DFT results

At the ωB97M-V//ωB97X-D3(BJ) level, gaseous CrMe (name: methylchromium) shows a Cr 4s share of the extra electron's orbital in the relaxed anion of 76 %, a share of the extra electron's orbital in the relaxed anion that lies outside the free atoms' occupied shells of 16 % and a root-mean-square radius of the extra electron's orbital in the relaxed anion of 3.0 Å. According to ωB97M-V//ωB97X-D3(BJ), gaseous CrBr (name: chromium monobromide) (remark: a ground state's spin is unsure) has a Cr 4s share of the extra electron's orbital in the relaxed anion of 54 %, a Cr 3d share of the extra electron's orbital in the relaxed anion of 17 %, a Br 4p share of the extra electron's orbital in the relaxed anion of 11 %, a share of the extra electron's orbital in the relaxed anion that lies outside the free atoms' occupied shells of 17 % and a root-mean-square radius of the extra electron's orbital in the relaxed anion of 2.4 Å.